{"compound": "Li3Co2Mn3O8", "space_group": "Fmm2", "method": "r2SCAN+U", "bulk modulus [GPa]": 138}
{"compound": "sodium hafnate", "space_group": "C2/m, #12", "method": "r²SCAN", "bulk modulus [GPa]": 95}
{"compound": "Ni8AlGe7Te8O48", "space_group": "P312, #149", "method": "r2SCAN+U", "bulk modulus [GPa]": 159}
{"compound": "LiMg4RhF12", "space_group": "I4_1md, #109", "method": "r²SCAN", "bulk modulus [GPa]": 94}
{"compound": "Y2WOs3Si4", "space_group": "C222, #21", "method": "r²SCAN", "bulk modulus [GPa]": 174}
{"compound": "B11C3N10", "space_group": "P-6m2, #187", "method": "r²SCAN", "bulk modulus [GPa]": 127}
{"compound": "In2V3Cl8", "space_group": "C2/m", "method": "r2SCAN+rVV10", "bulk modulus [GPa]": 19}
{"compound": "tungsten(VI) oxide", "space_group": "Cc, #9", "measured": "WO3 (P21/c): bulk modulus 27 GPa", "method": "r²SCAN", "bulk modulus [GPa]": 101}